{"formula": "barium platinum phosphide BaPtP", "sg": "No. 198", "xc": "r2SCAN", "DOS near EF (about ±0.4 eV) [states/eV per atom]": 0.385}
{"formula": "titanium orthosilicate (TiSiO4)", "sg": "No. 65", "case": "+1.5% biaxial strain in the (001) plane", "xc": "LDA", "lattice constant a [Å]": 6.287, "b-axis lattice constant [Å]": 6.335, "c [Å]": 2.747, "D_calc [g cm⁻³]": 4.248, "mean nearest-neighbour (NN) spacing [Å]": 1.824, "shortest Si nearest-neighbour distance [Å]": 1.796}